- monoclinic hafnium(IV) oxide [P2$_1$/c], S–Ba complex ($\mathrm{S_{O}}$–$\mathrm{Ba_{Hf}}$), in its lowest form at each charge: DFT-HSE06 (remark: its two charges lie on unlike sites or axes; not checked against measurements) (0/-2) charge transition level above the VBM at -1.5% hydrostatic volume change 2.801 eV, (0/-2) charge transition level above the VBM at +1.5% hydrostatic volume change 2.747 eV, Fermi level above E$_V$ at which the stable charge state changes between 0 and -2, with -2% biaxial strain in the (001) plane 3.016 eV, Fermi level above E$_V$ at which the stable charge state changes between 0 and -2, with +2% biaxial strain in the (001) plane 2.603 eV, ε(0/-2) − E$_{VBM}$ under [100] uniaxial stress at -1% strain 2.789 eV, ε(0/-2) − E$_{VBM}$ under [100] uniaxial stress at +1% strain 2.753 eV